Calculated properties

compound, case, functional, remark, "log10 of the net rate per site in s⁻¹ at 150 °C, ignoring competing reactions", "log10 of the net rate per site in s⁻¹ at 250 °C, ignoring competing reactions", "log10 of the net rate per site in s⁻¹ at 350 °C, ignoring competing reactions", "log10 of the net rate per site in s⁻¹ at 450 °C, ignoring competing reactions"
bare tungsten(110), "reaction Ru(tmm)(CO)3 → Ru(tmm)(CO)2* + CO* (Ru(tmm)(CO)3 = tricarbonyl(trimethylenemethane)ruthenium), 1.13 nm² cell, gas at 10 Pa", transition-state theory on optB88-vdW//r²SCAN+rVV10, "r2SCAN+rVV10 missed its lab check on sticking probabilities; the adsorbed molecule has a nearly broken bond; the product can fall back, so it assumes a further step that takes 1 s; with estimated vibrations", 2.7, 2.2, 1.8, 1.6
amorphous HfO2 with 6.7 OH per nm², "reaction O-H* + Mo(C6H6)2 → O-Mo(C6H6)(C6H6·H)*, 1.19 nm² cell, gas at 10 Pa", transition-state theory on optB88-vdW//r²SCAN+rVV10, "r2SCAN+rVV10 missed its lab check on sticking probabilities; a lower path may exist; a structure isn't fully relaxed; one patch of a glass that a learned potential made; the product can fall back, so it assumes a further step that takes 1 s; with estimated vibrations", -10.8, -10.3, -10.7, -11.0